[HSE06] rhombohedral MoTa4 (R-3m, rhombohedral): lowest optical-branch frequency at the BZ center (negative for an imaginary mode) = 121.7 1/cm
[PBEsol] tetragonal ordered Mg0.25Cd0.5Zn0.25Te (P-42m, tetragonal): Debye temperature (elastic) = 178.5 K
[LDA] tetragonal Co3Ga2 (P4/mmm, tetragonal) (remark: doubtful): net magnetic moment μ = 0.40 μB/atom
[PET-OMat-S (machine-learned potential)] trigonal NbRh6W (P-3m1, trigonal) (remark: without LO-TO splitting): maximum zone-center phonon frequency (no LO-TO splitting) = 250 1/cm